DFT results

When O vacancy near the amorphous SiO₂/amorphous InGaZnO₄ interface (1.2 Å into the amorphous InGaZnO4 from interface 2, at a site bonded to 3 In) is calculated with HSE06 (remark: one site in one model; one charge is only metastable; the glass itself may hold the carrier; not converged with the cell's size; an unsure charge correction; this method missed its lab check; includes rebonding), the 1D configuration coordinate offset ΔQ, charge states 0/-2 is 31.9 amu^½ Å.